Computed values

Calculations on a Zn atom (bonded to 4 O; 3.16 Å from the defect) at an O vacancy (charge +2; the missing O was bonded to 2 Ga and 1 Zn; nearest metals Ga at 1.9 Å, Ga at 2.0 Å, Zn at 2.0 Å, Zn at 3.2 Å and Ga at 3.3 Å) in amorphous Ga-Zn-O with Ga:Zn = 2:1 with LAK on r2SCAN geometries (remark: such values missed their lab check; a learned potential made the glass; includes a lasting rearrangement of the glass) yield a QCC C_Q for Zn-67 of -28.1 MHz.

Calculations on a Zn atom (bonded to 4 O; 3.07 Å from the defect) at interstitial H (charge -1; as a hydroxyl; nearest metals Zn at 2.7 Å, In at 2.7 Å, Zn at 2.8 Å, Zn at 3.1 Å and Zn at 3.1 Å) in amorphous In-Zn-O with In:Zn = 1:2 with DFT-r2SCAN (remark: such values missed their lab check; a learned potential made the glass; it may ionize in a larger cell; metals trap two of the electrons, and in HSE06 such forms are almost never as stable as charge +1; includes a lasting rearrangement of the glass) yield a QCC C_Q for Zn-67 of -27.4 MHz and an EFG tensor asymmetry of 0.87.

With DFT-r2SCAN, we obtain for a Zn atom (bonded to 5 O; 3.45 Å from the defect) at an O vacancy (charge +2; the missing O was bonded to 1 Ga and 2 Zn; nearest metals Zn at 1.8 Å, Ga at 1.9 Å, Zn at 2.2 Å, Ga at 3.1 Å and Zn at 3.4 Å) in amorphous Ga-Zn-O with Ga:Zn = 1:2 (remark: such values missed their lab check; a learned potential made the glass; includes a lasting rearrangement of the glass) a QCC C_Q for Zn-67 of 20.1 MHz and an EFG tensor asymmetry of 0.89.

With DFT-r2SCAN, we obtain for a Zn atom (bonded to 4 O and 1 H; to 4 O without the defect; 2.17 Å from the defect) at interstitial H (charge -1; as H on metal; nearest metals Zn at 1.9 Å, In at 1.9 Å, Zn at 2.2 Å, Zn at 2.5 Å and Zn at 3.2 Å) in amorphous InGaZnO_x (In/Ga/Zn molar ratio 1/1/4) (remark: such values missed their lab check; a learned potential made the glass; usually not the lowest form at this charge; includes a lasting rearrangement of the glass) a QCC C_Q for Zn-67 of -10.9 MHz and an EFG tensor asymmetry of 0.86.

With HSE06 on r2SCAN geometries, we obtain for a Zn atom (bonded to 5 O; 3.98 Å from the defect) at an O vacancy (charge 0; the missing O was bonded to 2 In, 1 Ga and 1 Zn; nearest metals Zn at 1.6 Å, Ga at 1.7 Å, In at 2.4 Å, In at 2.6 Å and In at 3.5 Å) in amorphous InGaZnO_x (In/Ga/Zn molar ratio 2/3/1) (remark: such values missed their lab check; a learned potential made the glass) a QCC C_Q for Zn-67 of 37.5 MHz.

Calculations on a Zn atom (bonded to 4 O; to 3 O without the defect; 2.56 Å from the defect) at interstitial H (charge -1; as a hydroxyl; nearest metals Zn at 2.6 Å, Zn at 2.6 Å, Zn at 2.6 Å, Ga at 2.7 Å and Zn at 2.7 Å) in amorphous In-Ga-Zn oxide (In:Ga:Zn = 1:3:6) with DFT-r2SCAN (remark: such values missed their lab check; a learned potential made the glass; metals trap two of the electrons, and in HSE06 such forms are almost never as stable as charge +1; includes a lasting rearrangement of the glass) yield a QCC C_Q for Zn-67 of 18.4 MHz and an EFG tensor asymmetry of 0.36.

With LAK on r2SCAN geometries, we obtain for a Zn atom (bonded to 4 O; 3.54 Å from the defect) at an O vacancy holding one H (charge +1; as H on metal; the missing O was bonded to 2 In and 2 Zn; nearest metals Zn at 1.9 Å, Zn at 2.0 Å, In at 2.2 Å, In at 2.4 Å and Ga at 3.3 Å) in amorphous In-Ga-Zn oxide (In:Ga:Zn = 5:1:3) (remark: such values missed their lab check; a learned potential made the glass) a QCC C_Q for Zn-67 of 18.0 MHz.

With r2SCAN with semicore states, we obtain for a Zn atom (bonded to 5 O at 1.89 to 2.46 Å) in amorphous In-Zn-O with In:Zn = 1:5 (quenched, defect-free, sample ID 4) (remark: such values missed their lab check; a learned potential made the glass) a QCC C_Q for Zn-67 of -20.4 MHz.

With DFT-r2SCAN, we obtain for a Zn atom (bonded to 3 O and 1 H; to 4 O without the defect; 1.82 Å from the defect) at an O vacancy holding two H (charge +2; as one H on metal and a hydroxyl; the missing O was bonded to 2 In, 1 Ga and 1 Zn; nearest metals Zn at 1.8 Å, Ga at 1.9 Å, In at 2.8 Å, In at 2.8 Å and In at 3.2 Å) in amorphous InGaZnO_x (In/Ga/Zn molar ratio 3/2/1) (remark: such values missed their lab check; a learned potential made the glass) a QCC C_Q for Zn-67 of 22.4 MHz and an EFG tensor asymmetry of 0.36.

With HSE06 on r2SCAN geometries, we obtain for a Zn atom (bonded to 4 O; 3.58 Å from the defect) at interstitial H (charge -1; as a hydroxyl; nearest metals Zn at 2.4 Å, Zn at 2.4 Å, Zn at 2.4 Å, Ga at 2.6 Å and In at 2.7 Å) in amorphous InGaZnO_x (In/Ga/Zn molar ratio 5/1/6) (remark: such values missed their lab check; a learned potential made the glass; it may ionize in a larger cell; metals trap two of the electrons, and in HSE06 such forms are almost never as stable as charge +1; includes a lasting rearrangement of the glass) a QCC C_Q for Zn-67 of 16.9 MHz.

With LAK on r2SCAN geometries, we obtain for a Zn atom (bonded to 5 O at 1.99 to 2.25 Å) in amorphous Ga-Zn-O with Ga:Zn = 1:5 (quenched, defect-free, sample ID 3) (remark: such values missed their lab check; a learned potential made the glass) a QCC C_Q for Zn-67 of 25.6 MHz.

Calculations on a Zn atom (bonded to 4 O; 3.72 Å from the defect) at an O vacancy holding one H (charge -1; as H on metal; the missing O was bonded to 2 In and 1 Zn; nearest metals Zn at 1.9 Å, In at 2.1 Å, In at 2.2 Å, Zn at 2.6 Å and Zn at 2.9 Å) in amorphous In-Zn-O with In:Zn = 1:3 with HSE06 on r2SCAN geometries (remark: such values missed their lab check; a learned potential made the glass; it may ionize in a larger cell; metals trap two of the electrons, and in HSE06 such forms are almost never as stable as charge +1) yield a QCC C_Q for Zn-67 of 19.0 MHz.

Calculations on a Zn atom (bonded to 4 O; 3.98 Å from the defect) at an O vacancy holding two H (charge +2; as one H on metal and a hydroxyl; the missing O was bonded to 4 In; nearest metals In at 1.9 Å, In at 2.0 Å, In at 2.4 Å, In at 2.6 Å and In at 3.3 Å) in amorphous In-Zn-O with In:Zn = 2:1 with DFT-r2SCAN (remark: such values missed their lab check; a learned potential made the glass; includes a lasting rearrangement of the glass) yield a QCC C_Q for Zn-67 of 44.0 MHz and an EFG tensor asymmetry of 0.63.

Calculations on a Zn atom (bonded to 4 O at 1.90 to 2.06 Å) in amorphous InGaZnO_x (In/Ga/Zn molar ratio 4/1/1) (quenched, defect-free, sample ID 5) with r2SCAN with semicore states (remark: such values missed their lab check; a learned potential made the glass) yield a QCC C_Q for Zn-67 of -23.1 MHz.

Calculations on a Zn atom (bonded to 4 O; 3.82 Å from the defect) at an O vacancy holding two H (charge +2; as one H on metal and a hydroxyl; the missing O was bonded to 2 In and 2 Zn; nearest metals Zn at 1.9 Å, In at 2.2 Å, In at 2.5 Å, Zn at 2.6 Å and Ga at 3.3 Å) in amorphous InGaZnO_x (In/Ga/Zn molar ratio 1/1/2) with HSE06 on r2SCAN geometries (remark: such values missed their lab check; a learned potential made the glass) yield a QCC C_Q for Zn-67 of 17.7 MHz.

Calculations on a Zn atom (neighbours O at 1.91, 1.97, 2.00 and 2.07 Å; nearest metal Zn at 2.92 Å; 2.37 Å from the defect) at interstitial H (charge +1; as a hydroxyl; nearest metals Zn at 2.4 Å, Zn at 2.4 Å, In at 2.5 Å, In at 2.6 Å and Ga at 2.7 Å) in amorphous InGaZnO_x (In/Ga/Zn molar ratio 2/1/2) with HSE06 on r2SCAN geometries (remark: such values missed their lab check; a learned potential made the glass) yield a QCC C_Q for Zn-67 of 24.2 MHz and an EFG tensor asymmetry of 0.43.

With LAK on r2SCAN geometries, we obtain for a Zn atom (bonded to 5 O at 1.89 to 2.41 Å) in amorphous InGaZnO_x (In/Ga/Zn molar ratio 2/1/3) (quenched, defect-free, sample ID 4) (remark: such values missed their lab check; a learned potential made the glass) a QCC C_Q for Zn-67 of -22.3 MHz.

Calculations on a Zn atom (bonded to 4 O at 1.85 to 2.10 Å) in amorphous In-Ga-Zn oxide (In:Ga:Zn = 1:4:1) (defect-free, quenched sample 3) with LAK on r2SCAN geometries (remark: such values missed their lab check; a learned potential made the glass) yield a QCC C_Q for Zn-67 of -34.2 MHz.

Calculations on a Zn atom (with a share of the trapped electrons; neighbours O at 1.89, 2.02 and 2.09 Å; nearest metal In at 2.63 Å; 2.06 Å from the defect) at an O vacancy with one H 2.0 Å away (charge -1; as H on metal; the missing O was bonded to 1 In and 3 Zn; the metals nearest to the vacant site are In at 1.6 Å, Zn at 1.9 Å, Zn at 2.1 Å, Zn at 2.6 Å and Zn at 3.3 Å) in amorphous In-Zn-O with In:Zn = 1:1 with HSE06 on r2SCAN geometries (remark: such values missed their lab check; a learned potential made the glass; it may ionize in a larger cell; metals trap two of the electrons, and in HSE06 such forms are almost never as stable as charge +1) yield a QCC C_Q for Zn-67 of -23.6 MHz and an EFG tensor asymmetry of 0.28.